Simulation summary

At the r2SCAN ΔSCF on r2SCAN+rVV10 geometries level, an Al atom (in C2H6Al; bonded to 2 C, and to 3 O of the surface) of the adsorbed product of the step O-H* + AlMe3 → O-AlMe2* + CH4 on hydroxylated β-Ga2O3(010) (5.8 terminal OH/nm², 5.8 bridging OH/nm²) (θ = 0.73 nm⁻²) (remark: not checked against measurements; the product may have lower forms) shows an Al 2p3/2 chemical shift referenced to Al bonded to 3 C in trimethylaluminum (TMA) vapor of -1.66 eV, an initial-state contribution to the Al 2p3/2 core-level binding-energy shift relative to Al bonded to 3 C in gaseous AlMe3 of -0.44 eV and a ΔBE_FS of Al 2p3/2 relative to Al bonded to 3 C in gaseous TMA of -1.22 eV.